interface between a-Sc0.8Ba0.2O1.4 and gallium nitride by r2SCAN meta-GGA (remark: a learned potential made the glass) => density of the dielectric 3.950 g/cm3, electronic contribution to the insulator's dielectric constant 3.772
interface between a-Ba0.7Sr0.3O and 4H-SiC by r2SCAN meta-GGA (remark: a learned potential made the glass) => density of the dielectric 5.212 g/cm3, electronic contribution to the insulator's dielectric constant 3.767
interface between a-Sc0.9Si0.1O1.55 and Si3Ge by r2SCAN meta-GGA (remark: a learned potential made the glass; this method failed its lab check) => density of the dielectric 3.573 g/cm3, electronic contribution to the insulator's dielectric constant 3.965
interface between a-Al0.8La0.2O0.91N0.39 and indium phosphide by r2SCAN meta-GGA (remark: a learned potential made the glass; this method failed its lab check) => density of the dielectric 3.829 g/cm3, electronic contribution to the insulator's dielectric constant 3.530
interface between a-Ti0.7Be0.3O1.7 and silicon by r2SCAN meta-GGA (remark: a learned potential made the glass; this method failed its lab check) => density of the dielectric 3.078 g/cm3, electronic contribution to the insulator's dielectric constant 4.056
amorphous Ti0.8Mg0.2O1.8 on 4H-SiC by r2SCAN meta-GGA (remark: a learned potential made the glass) => density of the dielectric 3.216 g/cm3, electronic contribution to the insulator's dielectric constant 4.229
interface between a-Al2O3 and indium phosphide by r2SCAN meta-GGA (remark: a learned potential made the glass; this method failed its lab check) => density of the dielectric 3.015 g/cm3, electronic contribution to the insulator's dielectric constant 2.713
interface between a-BaO and indium arsenide by r2SCAN meta-GGA (remark: a learned potential made the glass; this method failed its lab check) => density of the dielectric 5.281 g/cm3, electronic contribution to the insulator's dielectric constant 3.736
interface between a-Sr0.8Nb0.2O1.3 and 4H-SiC by r2SCAN meta-GGA (remark: a learned potential made the glass) => density of the dielectric 4.318 g/cm3, electronic contribution to the insulator's dielectric constant 3.307
interface between a-AlO0.6N0.6 and indium phosphide by r2SCAN meta-GGA (remark: a learned potential made the glass; this method failed its lab check) => density of the dielectric 3.007 g/cm3, electronic contribution to the insulator's dielectric constant 3.534
interface between a-Al0.8Sc0.2O1.5 and indium phosphide by r2SCAN meta-GGA (remark: a learned potential made the glass; this method failed its lab check) => density of the dielectric 3.161 g/cm3, electronic contribution to the insulator's dielectric constant 3.013
interface between a-Ti0.9Sc0.1O1.95 and gallium arsenide by r2SCAN meta-GGA (remark: a learned potential made the glass; this method failed its lab check) => density of the dielectric 3.324 g/cm3, electronic contribution to the insulator's dielectric constant 4.482
interface between a-Sc0.9Mg0.1O1.45 and gallium nitride by r2SCAN meta-GGA (remark: a learned potential made the glass) => density of the dielectric 3.654 g/cm3, electronic contribution to the insulator's dielectric constant 4.114
amorphous Al1O1.29N0.14 on monolayer MoS2 by r2SCAN meta-GGA (remark: a learned potential made the glass; this method failed its lab check) => density of the dielectric 3.122 g/cm3, electronic contribution to the insulator's dielectric constant 2.936
amorphous Al0.7Si0.3O1.2N0.3 on 4H-SiC by r2SCAN meta-GGA (remark: a learned potential made the glass) => density of the dielectric 2.695 g/cm3, electronic contribution to the insulator's dielectric constant 2.731
interface between a-AlO0.6N0.6 and single-layer molybdenum ditelluride by r2SCAN meta-GGA (remark: a learned potential made the glass; this method failed its lab check) => density of the dielectric 3.007 g/cm3, electronic contribution to the insulator's dielectric constant 3.534
interface between a-Al0.9Ho0.1O1.5 and silicon by r2SCAN meta-GGA (remark: a learned potential made the glass; this method failed its lab check) => density of the dielectric 3.687 g/cm3, electronic contribution to the insulator's dielectric constant 2.802
amorphous Al0.8Ta0.2O1.7 on Ga2AsP by r2SCAN meta-GGA (remark: a learned potential made the glass; this method failed its lab check) => density of the dielectric 4.182 g/cm3, electronic contribution to the insulator's dielectric constant 2.951
interface between a-Al0.8Be0.2O1.4 and gallium nitride by r2SCAN meta-GGA (remark: a learned potential made the glass) => density of the dielectric 2.856 g/cm3, electronic contribution to the insulator's dielectric constant 2.664
interface between a-Ti0.8Al0.2O1.9 and single-layer molybdenum diselenide by r2SCAN meta-GGA (remark: a learned potential made the glass; this method failed its lab check) => density of the dielectric 3.165 g/cm3, electronic contribution to the insulator's dielectric constant 4.156
interface between a-Al0.8Sc0.2O1.5 and silicon by r2SCAN meta-GGA (remark: a learned potential made the glass; this method failed its lab check) => density of the dielectric 3.161 g/cm3, electronic contribution to the insulator's dielectric constant 3.013
interface between a-Al2Sr2O5 and 4H-SiC by r2SCAN meta-GGA (remark: a learned potential made the glass) => density of the dielectric 3.651 g/cm3, electronic contribution to the insulator's dielectric constant 2.819
interface between a-Al0.9Zn0.1O1.45 and single-layer tungsten disulfide by r2SCAN meta-GGA (remark: a learned potential made the glass; this method failed its lab check) => density of the dielectric 3.270 g/cm3, electronic contribution to the insulator's dielectric constant 2.810
interface between a-Ca0.8Si0.2O1.2 and gallium nitride by r2SCAN meta-GGA (remark: a learned potential made the glass) => density of the dielectric 2.894 g/cm3, electronic contribution to the insulator's dielectric constant 2.987
amorphous Al0.7Y0.3O1.5 on monolayer WSe2 by r2SCAN meta-GGA (remark: a learned potential made the glass; this method failed its lab check) => density of the dielectric 3.710 g/cm3, electronic contribution to the insulator's dielectric constant 3.046
amorphous Ti0.9B0.1O1.19N0.51 on 4H-SiC by r2SCAN meta-GGA (remark: a learned potential made the glass) => density of the dielectric 3.442 g/cm3, electronic contribution to the insulator's dielectric constant 5.868
interface between a-Ti0.7Sm0.3O1.85 and 4H-SiC by r2SCAN meta-GGA (remark: a learned potential made the glass) => density of the dielectric 4.548 g/cm3, electronic contribution to the insulator's dielectric constant 4.349
interface between a-Ti0.9Y0.1O1.95 and gallium nitride by r2SCAN meta-GGA (remark: a learned potential made the glass) => density of the dielectric 3.487 g/cm3, electronic contribution to the insulator's dielectric constant 4.427
interface between a-Nb2Sr2O7 and silicon by r2SCAN meta-GGA (remark: a learned potential made the glass; this method failed its lab check) => density of the dielectric 4.183 g/cm3, electronic contribution to the insulator's dielectric constant 3.302
interface between a-AlO1.09N0.27 and single-layer molybdenum diselenide by r2SCAN meta-GGA (remark: a learned potential made the glass; this method failed its lab check) => density of the dielectric 2.942 g/cm3, electronic contribution to the insulator's dielectric constant 2.980
interface between a-Sc0.8Y0.2O1.5 and SiGe3 by r2SCAN meta-GGA (remark: a learned potential made the glass; this method failed its lab check) => density of the dielectric 3.964 g/cm3, electronic contribution to the insulator's dielectric constant 4.059
interface between a-Nb0.7Tm0.3O2.2 and silicon by r2SCAN meta-GGA (remark: a learned potential made the glass; this method failed its lab check) => density of the dielectric 5.330 g/cm3, electronic contribution to the insulator's dielectric constant 4.117